When Sc₄BiTe₃ (Pmmm) is calculated with vdW-DF-cx, the N(E) within ~0.4 eV of EF is 0.750 states/eV per atom. We ran DFT-PBEsol on BaPbHf₂O₆ (Imm2) and found that its atomic volume is 14.1 Å3/atom. When the neutral V_Ca defect (site 2 of 2) in SrCa₂YSe₄ (P2/m) (supercell size: 32 atoms) is calculated with HSEsol, the N(E) within ~0.4 eV of EF is 0.185 states/eV per atom. When a neutral Mg vacancy (next to 4 Te) in Mg2Zn2STe3 (Pm) (32-atom cell) is calculated with DFT-r2SCAN, the average nearest-neighbor outward relaxation at the defect site is -0.240 Å and the largest host-atom relaxation distance is 0.348 Å. We ran DFT-HSE06 on MnBiS₂Cl(010) (Pnma) (3.8 Å thick film) (remark: not the ground state) and found that its magnetic moment per atom is 1.00 μB/atom. When the (001) surface of Ba5P4 (Cmce) (8.3 Å film) is calculated with DFT-HSE06, the calculated direct gap Eg,dir is 1.408 eV. We ran DFT-r2SCAN on LuCd₁₇S₁₈ (R3m) and found that its lattice parameter a is 12.55 Å and its cell length c is 20.43 Å. When a neutral Si vacancy (next to 4 C) in Si2C (I-4m2) (54-atom cell) is calculated with r2SCAN+rVV10, the N(E) within ~0.4 eV of EF is 0.158 states/eV per atom. We ran SevenNet-l3i5 (machine-learned potential) on FeSi₄As₃P (P1) and found that its atomic volume is 17.7 Å3/atom. We ran DFT-PBEsol on Ag₅AuSn₄Sb₄ (P1̄) (remark: doubtful: a label or description may not fit the structure that was computed) and found that its mixing enthalpy with respect to C2/m Au₃Sn₂Sb₂ and C2/m Ag₃Sn₂Sb₂ is 0.917 meV atom⁻¹. We ran DFT-HSE06 on Rb₂GeBr₂I₂ (I4/mmm) and found that its calculated energy gap is 1.76 eV. We ran MACE-MPA-0 (machine-learned potential) on the (001) surface of NiAu8 (I4/mmm) (6.0 Å film) and found that its surface energy is 0.95 J m-2.